bare Si(100), with buckled dimers (p(2×2)), Cl atom (in Cl3W; bonded to W) of reacted WCl5 (split into Cl3W (on Si) and 2 × Cl (on Si)), coverage 0.85 per nm² by r²SCAN ΔSCF on r²SCAN+rVV10 geometries (remark: its lab check passed, but had no case like this; other products may be lower; less sure, as electrons probably drifted into a level that the hole pulls down) -> Cl 2p3/2 binding energy (referenced to the vacuum level of the adsorbate-free surface, calibrated to one measured line) 203.90 eV
hydroxylated monoclinic HfO2(-111), with 2.3 terminal OH, 2.3 bridging OH and 2.3 H2O per nm², Cl atom (bonded to Hf of the surface; accepting an H bond from O; Cl-surface Hf 2.60 Å) of reacted Si2Cl6 (split into Cl4Si2 (on O) and 2 × Cl (on Hf)), coverage 0.76 per nm² by r²SCAN ΔSCF on r²SCAN+rVV10 geometries (remark: its lab check passed, but had no case like this; other products may be lower) -> Cl 2p3/2 binding energy (referenced to the vacuum level of the adsorbate-free surface, calibrated to one measured line) 203.16 eV